Calculated properties

Crystal & Space group & Case & Theory & Remark & Directional harmonic mean hole mass ⟨1/m$_h$*⟩⁻¹ [m_0] \\
\hline
tetragonal Sr$_2$ZrTiO$_6$ & I4/m, No. 87 & -2.25% uniaxial strain along [110] & PBEsol & doubtful & 2.223 \\